Calculated properties

hexagonal Y₃AgSiS₇ (P6₃); DFT (r2SCAN); Ag 4d electron count per atom (filled states) 9.7; centre of gravity of the occupied Ag 4d states with respect to the top of the valence band -3.92 eV; Y 4d electron count per atom (filled states) 1.7; Si 3p electron count per atom (filled states) 2.2; S 3p electron count per atom (filled states) 4.7; centre of gravity of the occupied S 3p states with respect to the top of the valence band -2.50 eV
orthorhombic Ag₃GaAl₄ (Pmn2₁); DFT (r2SCAN); average volume per atom 17.4 Å^3/atom
cubic YScZnGa (F-43m); DFT (r2SCAN); imaginary part of the interband dielectric function at 0.5 eV 12; imaginary part of the interband dielectric function at 0.75 eV 14; imaginary part of the interband dielectric function at 1 eV 15; imaginary part of the interband dielectric function at 1.25 eV 20; imaginary part of the interband dielectric function at 1.5 eV 33; imaginary part of the interband dielectric function at 2 eV 24
Au7As (Fm-3m); DFT (r2SCAN); average volume per atom 17.8 Å^3/atom
monoclinic CsCaTiCl₆ (C2); r²SCAN+U+rVV10; mean Bader atomic volume of cesium 38.9 Å³; mean Bader atomic volume of calcium 13.1 Å³; mean Bader atomic volume of titanium 9.6 Å³; mean Bader atomic volume of chlorine 33.8 Å³
Mn2UNpO8 (Cmmm); r²SCAN+U; nearest-neighbour Np–O distance 1.94 Å; nearest-neighbour U–O distance 1.95 Å; nearest-neighbour Mn–O distance 2.07 Å
NiIr5 (Cm); DFT (r2SCAN); Ni 3d electron count per atom (filled states) 8.7; occupied Ni 3d band center relative to the Fermi level -2.15 eV; Ir 5d electron count per atom (filled states) 7.8; occupied Ir 5d band center relative to the Fermi level -4.06 eV
monoclinic CrF₂ (chromium difluoride) (P2₁/c); r²SCAN+U; rate of change of the band gap with pressure -54.9 meV/GPa; calculated volumetric deformation potential of the energy gap 3.52 eV; calculated direct band gap deformation potential ∂E_g,dir/∂ln V 3.61 eV; volume scaling exponent of the magnetic moment 0.03; bulk modulus −V(∂P/∂V) 64.2 GPa
tetragonal ScZr₂TiBi₂ (I4mm); DFT (r2SCAN); absolute value of eQV_zz/h at the zirconium nucleus 28.6 MHz; maximum zirconium nuclear quadrupole resonance (NQR) frequency 8.44 MHz; EFG V_zz (Ti) -2.52 ×10²¹ V/m²; Ti quadrupolar asymmetry parameter η_Q 0.09; absolute value of eQV_zz/h at the titanium nucleus 15.1 MHz; maximum titanium nuclear quadrupole resonance (NQR) frequency 3.23 MHz
RbKNaAs (P-3m1); hybrid DFT (HSE06); calculated energy gap 0.74 eV
Sc2Fe2Ga (Immm); DFT (r2SCAN); max. atomic-sphere spin moment m_s 2.20 Bohr magnetons
tetragonal La₂CoIn₈ (P4/mmm); DFT (r2SCAN); volume scaling exponent of the magnetic moment 5.37; bulk modulus −V(∂P/∂V) 58.8 GPa